Calculated properties

* Ba2GeO2Te2 (P2_1/m, No. 11): GGA-PBEsol lattice constant a 7.081 Å, lattice constant b 6.376 Å, lattice constant c 8.173 Å, density 5.944 g/cm³, mean distance to the nearest neighbour 2.287 Å, β of the conventional cell 106.1 °
* titanium vanadium tin sulfide Ti2VSn2S10 (C2/m, No. 12): r2SCAN+D3(BJ) lattice constant a 30.33 Å, lattice constant b 3.517 Å, lattice constant c 5.790 Å, density 3.790 g/cm³, mean distance to the nearest neighbour 2.417 Å, β of the conventional cell 90.09 °
* Ti2Co3Sn2 (R3m), Pd substituting for Co (site 3 of 3), 1 in 12: GGA-PBEsol lattice constant a 4.218 Å, lattice constant c 20.43 Å, mean distance from the doped site to its 14 nearest neighbours 2.786 Å, change in volume per atom 1.562 %
* indium gallium nitride In2GaN3 (Cc, No. 9): r²SCAN lattice constant a 10.28 Å, lattice constant b 5.941 Å, lattice constant c 6.468 Å
* Sc3SnCN (P-3m1, No. 164), S(N), 1 in 6: r²SCAN lattice constant a 3.334 Å, lattice constant c 20.29 Å, mean distance from the doped site to its 6 nearest neighbours 2.465 Å, change in volume per atom 2.515 %
* strontium tantalum oxide Sr3Ta4O12 (Im-3, No. 204): r²SCAN lattice constant a 7.987 Å
* yttrium palladium antimonide YPd6Sb (P4/mmm, No. 123), Pb(Sb), 1 in 4: r²SCAN lattice constant a 5.720 Å, lattice constant c 4.107 Å, mean distance from the doped site to its 12 nearest neighbours 2.899 Å, change in volume per atom 0.585 %
* auricupride (AuCu3), Ir(Cu), 1 in 24: r²SCAN lattice constant a 3.745 Å, mean distance from the doped site to its 12 nearest neighbours 2.668 Å, change in volume per atom 0.680 %